First-principles data

Tl2NiI2Cl2 [#69] was studied in r2SCAN+U+rVV10, where its average partial charge on thallium by Bader partitioning equals 0.69 e, its average partial charge on nickel by Bader partitioning equals 0.97 e, its average partial charge on iodine by Bader partitioning equals -0.50 e and its average partial charge on chlorine by Bader partitioning equals -0.67 e.

Sb16S3 [#166] was studied in r2SCAN+rVV10, where its average partial charge on antimony by Bader partitioning equals 0.16 e and its average partial charge on sulfur by Bader partitioning equals -0.85 e.

Within r2SCAN, TiNb2Ge6 [C222] is found to have an average partial charge on titanium by Bader partitioning of 1.29 e, an average partial charge on niobium by Bader partitioning of 0.95 e and an average partial charge on germanium by Bader partitioning of -0.53 e.

Sc2Pd5Pt [#55] was studied in r2SCAN, where its average partial charge on scandium by Bader partitioning equals 1.67 e, its average partial charge on palladium by Bader partitioning equals -0.50 e and its average partial charge on platinum by Bader partitioning equals -0.86 e.

Au8Ga2Ge [C2/m] was studied in r2SCAN, where its average partial charge on gold by Bader partitioning equals -0.27 e, its average partial charge on gallium by Bader partitioning equals 0.78 e and its average partial charge on germanium by Bader partitioning equals 0.58 e.

C12H16NiO2S8 [#2] was studied in r2SCAN+rVV10, where its average partial charge on nickel by Bader partitioning equals 0.57 e, its average partial charge on hydrogen by Bader partitioning equals 0.05 e, its average partial charge on carbon by Bader partitioning equals 0.04 e, its average partial charge on oxygen by Bader partitioning equals -1.13 e and its average partial charge on sulfur by Bader partitioning equals 0.05 e.

Ca3CrTa3N8 [#166] was studied in r2SCAN, where its average partial charge on calcium by Bader partitioning equals 1.46 e, its average partial charge on chromium by Bader partitioning equals 1.57 e, its average partial charge on tantalum by Bader partitioning equals 2.58 e and its average partial charge on nitrogen by Bader partitioning equals -1.71 e.

Within r2SCAN, La3NbO7 [C2221] is found to have an average partial charge on lanthanum by Bader partitioning of 2.15 e, an average partial charge on niobium by Bader partitioning of 2.88 e and an average partial charge on oxygen by Bader partitioning of -1.33 e.